First-principles data

Q: What does r2SCAN+U+rVV10 give for Tl6Fe3Br14 (P1)?
A: The occupied Br 4p band center relative to the valence band maximum is -2.03 eV.